Simulation summary

1T-vanadium diselenide, under biaxial strain of -1.6% in the (0001) plane; LDA; magnetic moment 0.00 μB per atom
RbPN2 [Fd-3m]; PET-OMat-S (machine-learned potential) (remark: without LO-TO splitting); highest zone-center phonon 1210 cm⁻¹
AgAlTeSe [I212121]; SCAN; energy of mixing from AgAlTe2 and AgAlSe2 in the I-42d structure 15.04 meV/atom
Ni6Zn2C (nickel zinc carbide) [Fm-3m]; PBEsol; bulk modulus 212 GPa
L12 SnNi3, under biaxial strain of +3% in the (001) plane; PBEsol; density of states within about 0.2 eV of the Fermi level 0.649 states/eV per atom; mean Fermi velocity 1.593 10⁵ m/s; energy relative to the unstrained cell 16.48 meV/atom; mean in-plane stress, positive in tension 6.626 GPa
gamma'-MoC [P63/mmc]; LDA; density of states within about 0.2 eV of the Fermi level 0.351 states/eV per atom
CsKTe (cesium potassium telluride) [R-3m]; MACE-MPA-0 (machine-learned potential); volume 52.3 Å³ per atom
intermetallic Ti3TaIn2 [P-3m1]; PBEsol; bulk modulus 131 GPa